Calculated properties

lanthanum sesquioxide in P-3m1, #164 (A-type structure, in shear on (0001) along [-12-10], other stresses relaxed) was studied in r²SCAN (remark: the structure may change to another form before the highest stress; the indices depend on the axes' setting, which may be turned 180° about c from the usual one), where its distance between the La-O neighbours that the load stretches most (at 45.5% shear strain) equals 4.280 Å and its distance between the La-O neighbours that the load stretches most (at 49% shear strain) equals 4.356 Å.